Simulation summary

Pd$_{7}$ZnSb$_{2}$As$_{2}$ (I4/mmm) / GGA-PBEsol (remark: without LO-TO splitting) / maximum zone-center phonon frequency (no LO-TO splitting): 273 cm-1
W2Mo3S10 (Cm) / SevenNet-0+D3(BJ) (machine-learned potential) (remark: without LO-TO splitting) / maximum zone-center phonon frequency (no LO-TO splitting): 414 cm-1
LaYCu$_{2}$Si$_{2}$ (P$\bar{3}$m1) / PET-OMat-S (machine-learned potential) (remark: without LO-TO splitting) / maximum zone-center phonon frequency (no LO-TO splitting): 300 cm-1
PdNi$_{4}$ (C2/m) / PET-OMat-S (machine-learned potential) (remark: without LO-TO splitting) / maximum zone-center phonon frequency (no LO-TO splitting): 261 cm-1